Calculated properties

Q: What does RPBE//rev-vdW-DF2 give for the reaction SiH3CH3* → CH3* + SiH3* on Ni/Si-terminated NiSi(111) precovered with 2.6 PF3 per nm² (1.16 nm² cell) (remark: the clean surface was searched harder than the layer)?
A: The energy of the transition state less that on the clean surface, both relative to the gas is 0.53 eV.

Q: What does r2SCAN+rVV10//rev-vdW-DF2 give for the reaction Si(CH3)3(OC(CH3)(CHC(CH3)(O)))* → Si(CH3)2(OC(CH3)(CHC(CH3)(O)))* + CH3* on Cu(111) (remark: not checked against measurements)?
A: The reaction energy (each species adsorbed separately) is 0.30 eV.

Task: estimate the r²SCAN result for Co on Al's site in wurtzite AlN (P63mc) (net spin 4 μB at charge 0 and 3 μB at charge -1) (remark: such values missed their lab check).
Answer: relaxation energy (charge 0, from the geometry of charge -1) 0.58 eV, Huang Rhys factor (charge 0, from the geometry of charge -1) 6.9, effective phonon energy (charge 0, along the 0/-1 configuration coordinate) 75 meV, relaxation energy (charge -1, from the geometry of charge 0) 0.59 eV, Huang Rhys factor (charge -1, from the geometry of charge 0) 7.0 and effective phonon energy (charge -1, along the 0/-1 configuration coordinate) 74 meV

Q: What does r2SCAN ΔSCF on r2SCAN+rVV10 geometries give for a Co atom (bonded to N and 3 C, and to 3 Ru of the surface) of intact adsorbed Co(CO)3(NO) on Ru(0001), with a quarter layer of O in hcp hollows (2×2) (coverage 0.99 per nm²) (remark: its lab check passed, but had no case like this; its calibration, in a metal, may not carry over; less sure for a transition metal in a compound)?
A: The core-level Co 2p3/2 binding energy (from the Fermi level, calibrated to one measured line) is 779.85 eV.